{"formula": "Sr2MnO4", "sg": "I4/mmm", "xc": "r2SCAN+U", "total magnetic moment per atom [Bohr magnetons per atom]": 0.0}
{"formula": "BiRuO4", "sg": "P21/c", "xc": "r2SCAN+U", "crystallographic density Dx [g cm⁻³]": 8.17, "energy relative to the most stable decomposition products [meV atom⁻¹]": 10}
{"formula": "HfBeSi", "sg": "P6₃/mmc", "case": "spin-orbit: if heavy", "xc": "the Boltzmann equation for a metal (on r2SCAN's electron-phonon coupling, with PBEsol's spin-orbit correction)", "resistivity due to phonon scattering at 300 K, calculated with the r2SCAN functional and any correction for spin-orbit interaction [μΩ cm]": 22.17, "r2SCAN electron-phonon resistivity at 300 K in the lowest-resistivity direction, including any SOC correction [μΩ cm]": 19.53, "resistivity anisotropy ρ_max/ρ_min (r2SCAN, with any spin-orbit correction)": 1.22, "electron λ_mfp (300 K, r2SCAN, any SOC correction applied) [nm]": 33.2, "Drude momentum relaxation time of electrons at 300 K in r2SCAN, with any spin-orbit coupling correction included [fs]": 54.3, "line resistivity at 8 nm linewidth and 300 K (square cross-section, r2SCAN with any spin-orbit coupling correction) [μΩ cm]": 81.6}
{"formula": "Bi₂Ti₂O₇", "sg": "I-42d", "xc": "DD-r2SCANH with spin-orbit coupling", "calculated Eg [eV]": 3.7, "lab value": "Bi2Ti2O7 (Fd-3m): band gap = 2.9 eV (powder)"}
{"formula": "Al2BiAs", "sg": "I-42d", "case": "(001) surface", "xc": "r2SCAN+rVV10", "E_surf [J/m^2]": 0.9}
{"formula": "1T-GeS₂", "sg": "P-3m1", "case": "carriers: electrons", "xc": "PBEsol, with HSE06's band energies", "relative contribution of acoustic phonons to the resistivity for conduction electrons, to the nearest 5 per cent [%]": 15, "n-type density-of-states effective mass from HSE06 bands [m0]": 1.55}
{"formula": "Ca3WN3", "sg": "Cmcm", "xc": "r2SCAN", "crystallographic density Dx [g cm⁻³]": 4.97, "energy relative to the most stable decomposition products [meV atom⁻¹]": 22, "cohesive energy of the solid [eV atom⁻¹]": 5.17, "DOS(EF) [per eV per atom]": 0.34}
{"formula": "YRhB₂O₆", "sg": "C2/c", "xc": "r2SCAN", "ΔHf [eV atom⁻¹]": -2.5}